Computed values

HSE06 hybrid DFT predicts that WMo2Ta in P4/mmm (lattice parameters set to WMo2Cr values) has a DOS near EF (about ±0.2 eV) of 0.313 states/eV per atom and a ⟨vF⟩ of 9.600 10⁵ m/s.